Simulation summary

Q: What does PBE+rVV10L give for Ti$_{2}$PtAl in P3m1 (cell parameters taken from Ti$_{2}$CuAl)?
A: The electronic DOS in a window of about ±0.2 eV centered on the Fermi energy is 0.719 states/eV per atom.

Q: What does vdW-DF-C09 give for AgCuAl$_{2}$ in P$\bar{6}$m2?
A: The electronic DOS in a window of about ±0.2 eV centered on the Fermi energy is 0.256 states/eV per atom and the average v$_{F}$ is 8.590 10⁵ m/s.

Q: What does DFT (PBEsol) give for NiAs-type nickel monoantimonide?
A: The electronic DOS in a window of about ±0.2 eV centered on the Fermi energy is 0.525 states/eV per atom, the average v$_{F}$ is 6.480 10⁵ m/s, the unscreened plasma energy averaged over polarisation directions is 6.314 eV, the Drude plasma frequency for light polarized in the basal plane is 6.479 eV, the Drude plasma energy ħω_p along the c axis is 5.970 eV and the ⟨ρλ⟩ (orientational average) is 9.728 10⁻¹⁶ Ω m².

Task: estimate the DFT (PBEsol) result for Hf$_{2}$TiCN$_{2}$ in P$\bar{3}$m1.
Answer: electronic DOS in a window of about ±0.2 eV centered on the Fermi energy 0.335 states/eV per atom, Hill-averaged shear modulus G$_{H}$ 186.5 GPa, Young's modulus (Voigt–Reuss–Hill average) 454.8 GPa, stiffness matrix element C11 511.8 GPa, stiffness matrix element C12 141.2 GPa and stiffness matrix element C13 159.3 GPa